Computed values

monoclinic WTeSe (space group C2/m, monoclinic), 2D sheet, 1 layer by HSE06@PBE -> ionization potential 4.92 eV
rhombohedral GeSiC2 (11-20) (space group R3m, rhombohedral), 6.3 Å film, hydrogen-capped by PBEsol -> ionization potential 4.86 eV
clausthalite (PbSe), (110) surface, 11.0 Å film by PBE -> ionization potential 4.47 eV
rhombohedral WSSe (space group R3m, rhombohedral), 2D sheet, 1 layer by LDA (remark: doubtful) -> ionization potential 5.55 eV
Al4As3F3 (space group Cm), (010) surface, 7.9 Å film by LDA -> ionization potential 5.75 eV
trigonal MgZnO2 (11-20) (space group P3m1, trigonal), 8.2 Å film by HSE06@PBE -> ionization potential 7.15 eV
rhombohedral Cs2TiCl3Br3 (11-20) (space group R3m, rhombohedral), 3.7 Å film by HSE06 -> ionization potential 7.26 eV
ZrO2 (space group P42/nmc), (100) surface, 8.9 Å film by PBE -> ionization potential 5.02 eV